DFT results

We ran DFT (r2SCAN) on Ge₄Ti₅ [#62] and found that its B0 is 138 GPa.

We ran DFT (r2SCAN) on BaGdP₂Pd₂ [#194] and found that its B0 is 92 GPa.